1. Ag6Ba2In [P-3m1]: HSE06 DOS near E_F (about ±0.4 eV) 0.372 states/eV per atom, isotropic shear modulus μ (Hill approximation) 11.20 GPa, VRH Young's modulus 30.87 GPa, elastic constant C11 51.69 GPa, elastic constant C12 31.77 GPa, elastic constant C13 41.16 GPa
2. CoIrZn6 [Pmm2], neutral vacant Zn site (site 1 of 4), calculated in a cell of 32 atoms: r²SCAN DOS near E_F (about ±0.4 eV) 0.417 states/eV per atom